Calculated properties

Ti2O7S (C2)
functional: r2SCAN+rVV10
energy of formation: -2.58 eV per atom

NbBiSrO5 (P-1)
functional: r2SCAN
energy of formation: -2.59 eV per atom

VNbSrO6 (Pna2_1)
functional: r2SCAN
energy of formation: -2.94 eV per atom

TaCu2O4 (Ccc2)
functional: r2SCAN
energy of formation: -1.77 eV per atom